Simulation summary

crystal, space group, functional, result
Zr5Zn4Ga, P4/mmm, DFT-r2SCAN, Ga 4p orbital occupancy per atom 2.3; mean energy of the filled gallium 4p states measured from the Fermi level -2.86 eV
Mg2Pd6H, #225, DFT-r2SCAN, reflectivity (450 nm) 57 %; reflectivity (550 nm) 53 %; reflectivity (633 nm) 50 %; reflectivity (650 nm) 51 %
K4AuBrCl2, #10, r2SCAN+rVV10 shifted to the HSE06 gap, static refractive index n(0) 1.75; electronic part of the relative permittivity (εel) 3.07; n at 589 nm 1.81; birefringence Δn at long wavelengths 0.025; optical birefringence at 589 nm 0.045; Abbe coefficient 16
Ni5GeSi, #123, DFT-r2SCAN, average volume per atom 11.5 Å^3/atom